First-principles data

SnGeBi2Sb2Te8, two-dimensional crystal by SCAN (remark: doubtful) => electron affinity (EA) 4.32 eV
diamond cubic Si(110) surface [Fd-3m], 5.8 Å thick hydrogen-passivated film by HSE06 => electron affinity (EA) 3.10 eV